## free-standing HfO2 slab (parent phase: monoclinic P21/c, orientation: (011), cation layers: 12), zero adsorbate coverage
r2SCAN+rVV10 results
remark: not checked against measurements
vertical distance from cation layer 1 to cation layer 2, counted from the surface and averaged over the upper and lower faces: 1.256 Å
vertical distance from cation layer 2 to cation layer 3, counted from the surface and averaged over the upper and lower faces: 2.270 Å
vertical distance from cation layer 3 to cation layer 4, counted from the surface and averaged over the upper and lower faces: 1.482 Å
vertical distance from cation layer 4 to cation layer 5, counted from the surface and averaged over the upper and lower faces: 2.159 Å
vertical distance from cation layer 5 to cation layer 6, counted from the surface and averaged over the upper and lower faces: 1.515 Å
vertical distance from cation layer 6 to cation layer 7, counted from the surface and averaged over the upper and lower faces: 2.145 Å

## free-standing (112) slab of tetragonal (P42/nmc) ZrO2 with 8 cation layers, hkl in the 3.6 × 3.6 × 5.2 Å cell setting, 5 H2O/37 Å² adsorbed on each face
r2SCAN+rVV10 results
remark: not checked against measurements; it may have no barrier to the lower form; only metastable
vertical distance from cation layer 1 to cation layer 2, counted from the surface and averaged over the upper and lower faces: 1.801 Å
vertical distance from cation layer 2 to cation layer 3, counted from the surface and averaged over the upper and lower faces: 1.867 Å
vertical distance from cation layer 3 to cation layer 4, counted from the surface and averaged over the upper and lower faces: 1.806 Å
vertical distance from cation layer 4 to cation layer 5, counted from the surface and averaged over the upper and lower faces: 1.843 Å